Computed values

WC gives a neutral Cu vacancy (site 2 of 3) in ZrCu9In2 (R-3m) (36-atom cell, from the pure elements) (remark: doubtful: it includes the strain energy of another functional's geometry) a ΔEf of 1.54 eV.
PBEsol gives a neutral In-on-Ga antisite in InGaMgO4 (R3m) (28-atom cell, from the pure elements) a ΔEf of 1.43 eV.
r2SCAN+rVV10 predicts that the neutral point defect Fᵢ in orthorhombic Cu₂MnGeSe₄ (32-atom supercell, referenced to the pure elements) has a ΔEf of -2.39 eV.
PET-OMat-S (machine-learned potential) predicts that the neutral point defect Sᵢ in In₂STe₂ (Fdd2, No. 43) (30-atom supercell, referenced to the pure elements) has a ΔEf of 0.25 eV.
PET-OMAD-S (machine-learned potential) gives the neutral point defect V_Ag in ScPdAg (Cmcm, No. 63) (36-atom supercell, referenced to the pure elements) a ΔEf of 1.07 eV.
PBEsol predicts that a neutral Li vacancy (11-fold site) in hexagonal Li3Sb (P63/mmc) (under +2.4% of biaxial strain in the (0001) plane, 24-atom cell, Sb-rich) has a ΔEf of 0.86 eV.
PBEsol predicts that the neutral point defect V_Sr (next to 6 As, 3 Cu and 3 Fe) in Sr₃Cu₂Fe₂As₄ (P-3m1, No. 164) (33-atom supercell, referenced to the pure elements) has a ΔEf of 3.33 eV.
HSE06 predicts that the neutral point defect Inᵢ in In₄GaAl₂As₇ (R3m, No. 160) (42-atom supercell, referenced to the pure elements) (remark: doubtful: it includes the strain energy of another functional's geometry) has a ΔEf of 2.89 eV.
PBEsol gives a neutral Co vacancy in Ti3WCo2 (P4/mmm) (24-atom cell, from the pure elements) a ΔEf of 1.92 eV.
r2SCAN gives the neutral point defect Y_Ag in YPdAuAg (I-4m2, No. 119) (32-atom supercell, referenced to the pure elements) a ΔEf of 0.48 eV.
PBEsol predicts that a neutral Y vacancy (14-fold site) in Y3Sb (P1) (32-atom cell, Y-rich) has a ΔEf of 2.21 eV.
HSE06 predicts that the neutral point defect V_Si (site 6 of 7) in Ti₃WGeSi₇ (P2, No. 3) (36-atom supercell, referenced to the pure elements) (remark: doubtful: it includes the strain energy of another functional's geometry) has a ΔEf of 2.38 eV.